vacancy-ordered double perovskite Rb2TiCl6 [No. 225]; r2SCAN+rVV10; elastic shear modulus: 10 GPa; Young's modulus: 26 GPa
rhombohedral Ba2SbBr [No. 166]; r2SCAN+rVV10; elastic shear modulus: 14.2 GPa; Young's modulus: 36 GPa